First-principles data

Cs4TlCl5 in I4
functional: r2SCAN+SOC
remark: doubtful: it includes the strain energy of another functional's geometry
enthalpy of formation: -2.01 eV atom⁻¹

Ru7Co3 in #187
functional: LDA
remark: doubtful: it includes the strain energy of another functional's geometry
enthalpy of formation: 0.09 eV atom⁻¹

HgSnBi2 in #166
functional: r2SCAN+rVV10
remark: doubtful: it includes the strain energy of another functional's geometry
enthalpy of formation: 0.11 eV atom⁻¹

CaNi2Ga2 in #129
functional: PET-OMat-S (machine-learned potential)
enthalpy of formation: -0.44 eV atom⁻¹

Ca3Ir2Zn3 in #63
functional: LDA
remark: doubtful: it includes the strain energy of another functional's geometry
enthalpy of formation: -0.32 eV atom⁻¹

Ca2NiWO6 in #14
functional: HSE06
enthalpy of formation: -2.52 eV atom⁻¹

Pd8Si2P in #12
functional: PBEsol
enthalpy of formation: -0.62 eV atom⁻¹

Ba8ZnGa2 in #12
functional: PET-OMat-S (machine-learned potential)
enthalpy of formation: -0.15 eV atom⁻¹

zircon-type YVO4
functional: HSE06
enthalpy of formation: -3.21 eV atom⁻¹

TiNbWAl in F-43m
functional: r2SCAN
enthalpy of formation: -0.22 eV atom⁻¹

YZr2Zn in #99
functional: PBEsol
enthalpy of formation: -0.11 eV atom⁻¹

VOF in P41212
functional: r2SCAN
enthalpy of formation: -2.94 eV atom⁻¹

SrPS4 in #2
functional: HSE06
enthalpy of formation: -1.00 eV atom⁻¹

Zr3TaSe7Te in #8, 2D sheet, 1-layer-thick film
functional: r2SCAN+D3(BJ)
enthalpy of formation: -1.23 eV atom⁻¹

Pd7Ag2 in #162
functional: SevenNet-l3i5 (machine-learned potential)
enthalpy of formation: -0.04 eV atom⁻¹

PtAu3 in P4/mmm
functional: PBEsol
enthalpy of formation: 0.03 eV atom⁻¹

RhSn4 in #125
functional: HSE06
remark: doubtful: it includes the strain energy of another functional's geometry
enthalpy of formation: -0.30 eV atom⁻¹

Zr2AuAg in #99
functional: PBEsol
enthalpy of formation: -0.37 eV atom⁻¹

ZnCu4NiSe8 in #160
functional: TM
remark: doubtful: it includes the strain energy of another functional's geometry
enthalpy of formation: -0.05 eV atom⁻¹

Cu2Fe2Co2Sn3Ge in #25
functional: PBEsol
enthalpy of formation: -0.07 eV atom⁻¹

Ti5S4 in I4/m
functional: r2SCAN
enthalpy of formation: -1.45 eV atom⁻¹

Au6Cu5 in #71
functional: MACE-MPA-0 (machine-learned potential)
enthalpy of formation: -0.01 eV atom⁻¹

Fe12Ga3Ge in #44
functional: PET-OMat-S (machine-learned potential)
enthalpy of formation: -0.11 eV atom⁻¹

LaPdCuSn2 in #129
functional: OFR2
remark: doubtful: it includes the strain energy of another functional's geometry
enthalpy of formation: -0.68 eV atom⁻¹